{"compound": "RuRhCoAl", "space_group": "#156", "system": "(11-20)-oriented surface, 5.4 Å thick layer", "method": "HISS", "magnetic moment [Bohr magnetons per atom]": 1.16}
{"compound": "MnSbTe", "space_group": "#156", "method": "rVV10", "magnetic moment [Bohr magnetons per atom]": 0.90}
{"compound": "Co₇Ge₃", "space_group": "#12", "system": "(100)-oriented surface, 12.0 Å thick layer", "method": "GGA-PBEsol", "magnetic moment [Bohr magnetons per atom]": 0.60}
{"compound": "GdCuIn", "space_group": "#189", "method": "r²SCAN", "remark": "doubtful: it relaxed to a cell whose proportions differ from the given one's by over 8%", "magnetic moment [Bohr magnetons per atom]": 2.57}
{"compound": "2H-VS₂", "space_group": "#194", "system": "2D sheet, N = 4 layers", "method": "rev-vdW-DF2", "magnetic moment [Bohr magnetons per atom]": 0.26}
{"compound": "Cr3Fe3GeAs2", "space_group": "P-62m", "system": "(10-10) surface, 15.3 Å film", "method": "HSE06", "magnetic moment [Bohr magnetons per atom]": 1.94}
{"compound": "PdNi₂Zn₃", "system": "(110) thin film, thickness ~8 Å, Mn replacing the outermost Ni atoms", "method": "HSE06", "magnetic moment [Bohr magnetons per atom]": 0.71}
{"compound": "Ru2RhCo3", "space_group": "P3m1", "system": "(11-20) surface, 7.9 Å film", "method": "GGA-PBEsol", "magnetic moment [Bohr magnetons per atom]": 0.89}
{"compound": "Co2AuCuN", "space_group": "P4/mmm", "method": "r²SCAN", "magnetic moment [Bohr magnetons per atom]": 0.61}
{"compound": "Zr₃Fe", "space_group": "#123", "system": "(110)-oriented surface, 4.5 Å thick layer", "method": "LDA", "remark": "doubtful", "magnetic moment [Bohr magnetons per atom]": 0.00}
{"compound": "Cs₂Fe₂IBr₅", "space_group": "#8", "method": "GGA-PBEsol", "magnetic moment [Bohr magnetons per atom]": 0.80}
{"compound": "BaTiNiAs₂", "system": "(100) thin film, thickness t ≈ 12 Å", "method": "r²SCAN", "magnetic moment [Bohr magnetons per atom]": 0.11}